Computed values

gaseous Ta(CH2SiMe3)Cl4 (name: tetrachloro(trimethylsilylmethyl)tantalum) was studied in ωB97X-D3(BJ), where its widest Cl–Ta–Cl angle equals 177 degrees.